Simulation summary

Sc5ZrAs6 in C2/m / r2SCAN / bulk resistivity times mean free path along the axis where the product is largest: 30.1 ×10⁻¹⁶ Ω m²